Within DFT (r2SCAN), Y4PNS2 (space group P2/m) is found to have an elastic constant (C44) of 85.4 GPa, an elastic constant (C55) of 82.1 GPa, an elastic constant (C66) of 75.7 GPa, an elastic constant (C15) of -20.3 GPa, an elastic constant (C25) of 22.1 GPa and an elastic constant (C35) of 0.3 GPa.
Ag4Mg6La (space group P-6m2, no. 187) was studied in DFT (r2SCAN), where its interband ε2 (3 eV) equals 9.3 and its interband ε2 (5 eV) equals 2.9.
In3Ga3Sn (space group R-3) was studied in DFT (r2SCAN), where its states at the Fermi level per eV per atom of its element (In 5s) equals 0.099, its states at the Fermi level per eV per atom of its element (In 5p) equals 0.26, its states at the Fermi level per eV per atom of its element (Ga 4s) equals 0.094, its states at the Fermi level per eV per atom of its element (Ga 4p) equals 0.25, its states at the Fermi level per eV per atom of its element (Sn 5s) equals 0.083 and its states at the Fermi level per eV per atom of its element (Sn 5p) equals 0.30.
Within hybrid DFT (HSE06), BaNa2SiO4 (space group I-42m, no. 121) is found to have a computed band gap of 5.74 eV.
K2NbI4Br2 (space group C2/m) was studied in hybrid DFT (HSE06), where its computed band gap equals 1.46 eV.
Ag3EuP2S8 (space group C2/c, no. 15) was studied in DFT (r2SCAN), where its field gradient Vzz (P) equals 0.96 ×10²¹ V/m² and its field gradient's asymmetry (P) equals 0.77.
Within DFT (r2SCAN), Na5SiAs3 (space group P2_1/c, no. 14) is found to have an energy above hull of 0.0 meV/atom, a cohesive energy of 2.63 eV/atom and a density of 2.99 g/cm³.
W3ThK2O12 (space group R-3m, no. 166) was studied in r2SCAN shifted to the HSE06 gap with spin–orbit coupling, where its refractive index at 589 nm (across c) equals 2.15 and its refractive index at 589 nm (along c) equals 2.18.
Within r2SCAN+rVV10, InAgSe2 (space group P3m1, no. 156) is found to have a reflectance (450 nm) of 30 %, a reflectance (550 nm) of 25 %, a reflectance (633 nm) of 24 % and a reflectance (650 nm) of 23 %.
Within DFT (r2SCAN), 121Sb Mössbauer spectroscopy of Ir4MgSr2Sb3 (space group P-4m2, no. 115) is found to have a mean isomer shift against InSb of 2.45 mm/s.
Zr4Co3Rh (space group Pm) was studied in DFT (r2SCAN), where its electrons per atom (filled shells, Zr 4d) equals 3.1, its band centre from the Fermi level (filled shells, Zr 4d) equals -2.26 eV, its electrons per atom (filled shells, Co 3d) equals 7.9, its band centre from the Fermi level (filled shells, Co 3d) equals -1.79 eV, its electrons per atom (filled shells, Rh 4d) equals 8.3 and its band centre from the Fermi level (filled shells, Rh 4d) equals -3.11 eV.
Within r2SCAN+U+rVV10, N3H12FeP2O6F4 (space group P2_1/m, no. 11) is found to have a largest spin moment within a sphere of 4.03 μB.